First-principles data

InGaZnO4 in the amorphous phase, In atom (with a share of the trapped electrons; neighbours O at 2.16, 2.24, 2.25 and 2.54 Å; nearest metal In at 2.90 Å; 1.76 Å from the defect) at an O vacancy holding one H (charge -1; as H on metal; the missing O was bonded to 2 In and 1 Zn; nearest metals In at 1.8 Å, In at 1.9 Å, Zn at 2.2 Å, Ga at 2.8 Å and Ga at 3.0 Å) / r²SCAN (remark: a learned potential made the glass; the structure isn't a minimum in HSE06; it may ionize in a larger cell; metals trap two of the electrons, and in HSE06 such forms are almost never as stable as charge +1) / s-electron gain inside the atomic sphere vs. the same atom with no defect 0.14
amorphous In-Ga oxide (In:Ga = 1:1), In atom (with a share of the trapped electrons; neighbours O at 2.07, 2.14, 2.15 and 2.61 Å; nearest metal Ga at 2.65 Å; 1.69 Å from the defect) at an O vacancy with one H 3.2 Å away (charge -1; as H on metal; the missing O was bonded to 1 In and 2 Ga; the metals nearest to the vacant site are In at 1.7 Å, Ga at 1.7 Å, Ga at 2.2 Å, Ga at 2.6 Å and Ga at 3.5 Å) / r²SCAN (remark: a learned potential made the glass; metals trap two of the electrons, and in HSE06 such forms are almost never as stable as charge +1; includes a lasting rearrangement of the glass) / s-electron gain inside the atomic sphere vs. the same atom with no defect 0.08
amorphous In-Ga-Zn oxide (In:Ga:Zn = 1:4:1), In atom (with a share of the trapped electrons; neighbours O at 2.03, 2.13 and 2.16 Å; nearest metal Ga at 2.59 Å; 4.21 Å from the defect) at interstitial H (charge -1; as a hydroxyl; nearest metals Ga at 2.5 Å, Zn at 2.5 Å, Ga at 2.5 Å, Ga at 2.5 Å and Ga at 2.7 Å) / r²SCAN (remark: a learned potential made the glass; metals trap two of the electrons, and in HSE06 such forms are almost never as stable as charge +1; includes a lasting rearrangement of the glass) / s-electron gain inside the atomic sphere vs. the same atom with no defect 0.15